DFT results

Formula	Case	Theory	Remark	Result
solid Y(hfac)3(C4H6N2)2 (C4H6N2 has SMILES Cn1ccnc1)	molecular crystal, space group C2/c, 2 formula units per primitive cell, hypothetical packing copied from the Dy analogue, an ordered model of a disordered crystal	r2SCAN-D4//rev-vdW-DF2	the same calculation in rev-vdW-DF2 missed its lab check on differences between like compounds	E<sub>sub</sub> (no ZPE or thermal corrections) 161.8 kJ mol⁻¹; sublimation enthalpy ΔH<sub>sub</sub> at 298 K 154.5 kJ mol⁻¹; ΔE<sub>disp</sub> (D4 part of the static sublimation energy) 93.0 kJ mol⁻¹
solid Ce(C13H32N3Si2)2(C6H16NSi) (C13H32N3Si2 has SMILES CC(C)N=C([N-]C(C)C)N([Si](C)(C)C)[Si](C)(C)C, C6H16NSi has SMILES CC(C)[N-][Si](C)(C)C)	molecular crystal, space group P21/c, 4 formula units per primitive cell	rev-vdW-DF2	this method missed its lab check on differences between like compounds; this functional's sublimation energies depend on the pseudopotentials	E<sub>sub</sub> (no ZPE or thermal corrections) 180.1 kJ mol⁻¹; latent heat of sublimation at 298 K, estimated by subtracting 2RT from the static energy 175.1 kJ mol⁻¹; cohesive energy of the crystal relative to unrelaxed molecules 191.7 kJ mol⁻¹; ΔE<sub>relax</sub> (isolated molecule, crystal geometry → optimized geometry) -11.6 kJ mol⁻¹